Calculated properties

1. substrate-free HfO2 film 6 cation layers thick, cut parallel to the (001) plane of the monoclinic P21/c crystal, with 2 HF taken up on each face per 26 Å² cell: HSE06 on r²SCAN+rVV10 geometries (remark: not checked against measurements; sensitive to the arrangement of H; the k-mesh can miss a band edge) electron affinity (from the bulk band edge, face with the higher vacuum level) 3.06 eV, electron affinity (from the bulk band edge, face with the lower vacuum level) 2.46 eV
2. unsupported 5-cation-layer Hf0.5Zr0.5O2 (101) slab cleaved from the tetragonal P42/nmc phase, indexed on a 3.6 × 3.6 × 5.2 Å cell, Hf and Zr in alternate planes, at +3% biaxial strain, bare: r²SCAN+rVV10 (remark: not checked against measurements; it may have no barrier to the lower form; only metastable; the k-mesh can miss a band edge) electron affinity (from the bulk band edge, polarization's positive face) 2.62 eV, electron affinity (from the bulk band edge, polarization's negative face) 2.73 eV